4H-silicon carbide, H_i–O_i center, 4H polytype, charge 0, spin 1/2, about C1 symmetry / PBEsol on HSE06 geometries (remark: this charge is never the stable one) / total spin-up minus spin-down population of the C atoms: 0.31 electrons / total spin-up minus spin-down population of the H atoms: 0.01 electrons / total spin-up minus spin-down population of the O atoms: 0.01 electrons / total spin-up minus spin-down population of the Si atoms: 0.67 electrons